Computed values

compound & symmetry & functional & remark & energy of mixing from CdCN2 and HgCN2 in the R-3m structure [meV/atom] \\
\hline
CdHg$_2$C$_3$N$_6$ & C2/m, No. 12 & PBEsol+D3(BJ) & doubtful: it includes the strain energy of another functional's geometry & -0.177 \\